Simulation summary

1. rutile SnO2 (P42/mnm), C on O's site, charge -1, spin 1/2, about C2v symmetry, nucleus: Sn with 6 O at 2.03 to 2.07 Å, 4.85 Å from the atom with the most spin, mean of 4 alike: r2SCAN on HSE06 geometries (remark: rough, as it's sensitive to the k-mesh; the isotropic part lacks core polarization) isotropic ¹¹⁹Sn hyperfine coupling constant A_iso -29.0 MHz, anisotropic ¹¹⁹Sn hyperfine coupling constant b (A∥ = a + 2b) -1.68 MHz